Calculated properties

bilayer of GaSe-type Ga2SSe (S-Ga-Ga-Se from the bottom) on GaS in AbbA BaaB stacking, sites lettered from the bottom, anions in capitals, strained to a common lattice; rev-vdW-DF2 (remark: not checked against measurements); VBM relative to the vacuum level above: -5.854 eV; conduction band edge with respect to the vacuum level above the slab: -3.994 eV
bilayer of GaSe-type GaInS2 (S-In-Ga-S from the bottom) on GaSe in AbbA BaaB stacking, sites lettered from the bottom, anions in capitals, strained to a common lattice; r2SCAN+rVV10 (remark: not checked against measurements); vacuum-aligned VBM (upper-side vacuum as zero, at 0.17 of the Γ-to-K path): -5.641 eV; VBM weight on layer 1 from the bottom: 84 %; VBM weight on layer 2 from the bottom: 16 %; E_C(Γ) − E_vac,top: -4.076 eV; CBM weight on layer 1 from the bottom: 6 %; CBM weight on layer 2 from the bottom: 94 %
a bilayer of HfSSe (Se-Hf-S from the bottom) on GaSe in AbbA BaC stacking, sites lettered from the bottom, anions in capitals, strained to a common lattice; r2SCAN+rVV10 (remark: not checked against measurements); vacuum-aligned VBM (upper-side vacuum as zero, at 0.17 of the Γ-to-K path): -5.926 eV; VBM weight on layer 1 from the bottom: 87 %; VBM weight on layer 2 from the bottom: 13 %; M-valley conduction band edge E_c relative to the vacuum level on the upper side: -4.928 eV; CBM weight on layer 1 from the bottom: 0.00 %; CBM weight on layer 2 from the bottom: 100 %
a bilayer of GaSe-type GaInSe2 (Se-In-Ga-Se from the bottom) on ZrSe2 in AbC BccB stacking, sites lettered from the bottom, anions in capitals, strained to a common lattice; rev-vdW-DF2 with spin-orbit coupling (remark: not checked against measurements); valence band maximum at the Γ point with respect to the top-surface vacuum level: -5.484 eV; VBM weight on layer 1 from the bottom: 93 %; VBM weight on layer 2 from the bottom: 7 %; M-valley conduction band edge E_c relative to the vacuum level on the upper side: -5.049 eV; CBM weight on layer 1 from the bottom: 98 %; CBM weight on layer 2 from the bottom: 2 %
Janus monolayer of SnS-type Pb2STe with the PbS half above and the PbTe half below, relaxed from a polar start; r2SCAN+rVV10 (remark: not checked against measurements; another form is lower than the polar one); valence band maximum relative to the vacuum above (at X): -4.268 eV; conduction band minimum relative to the vacuum above (at 0.11 of the way from X to S): -2.974 eV
bilayer of GaSe-type GaInS2 (S-Ga-In-S from the bottom) in AbbA CbbC stacking, sites lettered from the bottom, anions in capitals; HSE06 on r2SCAN+rVV10 geometries (remark: not checked against measurements); vacuum-aligned VBM (upper-side vacuum as zero, at 0.21 of the Γ-to-K path): -6.976 eV; VBM weight on layer 1 from the bottom: 23 %; VBM weight on layer 2 from the bottom: 77 %; E_C(Γ) − E_vac,top: -4.662 eV; CBM weight on layer 1 from the bottom: 86 %; CBM weight on layer 2 from the bottom: 14 %
parallel (P) GaSe-type AlS on HfS2, stacked AbC BccB from bottom to top, sites lettered from the bottom, anions in capitals, strained to a common lattice; rev-vdW-DF2 (remark: not checked against measurements); VBM relative to the vacuum level above: -6.309 eV; conduction band edge with respect to the vacuum level above the slab: -5.352 eV
SnSSe (S-Sn-Se from the bottom) on SnS2 bilayer in AbC BcA stacking, sites lettered from the bottom, anions in capitals, strained to a common lattice; HSE06 on r2SCAN+rVV10 geometries (remark: not checked against measurements); valence band maximum at the Γ point with respect to the top-surface vacuum level: -6.450 eV; VBM weight on layer 1 from the bottom: 0.00 %; VBM weight on layer 2 from the bottom: 100 %; M-valley conduction band edge E_c relative to the vacuum level on the upper side: -4.945 eV; CBM weight on layer 1 from the bottom: 34 %; CBM weight on layer 2 from the bottom: 66 %
a bilayer of PtSSe (Se-Pt-S from the bottom) on GaS in AbbA BaC stacking, sites lettered from the bottom, anions in capitals, strained to a common lattice; rev-vdW-DF2 (remark: not checked against measurements); VBM relative to the vacuum level above: -6.541 eV; conduction band edge with respect to the vacuum level above the slab: -5.036 eV
bilayer of GaSe-type In2SSe (S-In-In-Se from the bottom) on InSe in AbbA BaaB stacking, sites lettered from the bottom, anions in capitals, strained to a common lattice; HSE06 on r2SCAN+rVV10 geometries (remark: not checked against measurements); vacuum-aligned VBM (upper-side vacuum as zero, at 0.15 of the Γ-to-K path): -6.194 eV; VBM weight on layer 1 from the bottom: 59 %; VBM weight on layer 2 from the bottom: 41 %; E_C(Γ) − E_vac,top: -4.246 eV; CBM weight on layer 1 from the bottom: 24 %; CBM weight on layer 2 from the bottom: 76 %
1L AlTe (GaSe type) on polar 1L In2S3 (α-In2Se3 type), 1×1 on 1×1 cells, the polar layer strained to fit, the polar layer's dipole towards GaSe-type AlTe, which lies on its fourfold side; rev-vdW-DF2 with spin-orbit coupling (remark: not checked against measurements); vacuum-aligned VBM (upper-side vacuum as zero, at 0.23 of the Γ-to-K path): -5.380 eV; VBM weight on layer 1 from the bottom: 17 %; VBM weight on layer 2 from the bottom: 83 %; E_C(Γ) − E_vac,top: -4.634 eV; CBM weight on layer 1 from the bottom: 75 %; CBM weight on layer 2 from the bottom: 25 %
2D NbOI2 (monolayer, NbOI2 prototype), at +4% strain along the halogen-bridged axis with the other axis held, relaxed from a polar start; r2SCAN+rVV10 (remark: not checked against measurements); valence band maximum relative to the vacuum above (at X): -5.487 eV; E_C(Γ) − E_vac,top: -4.500 eV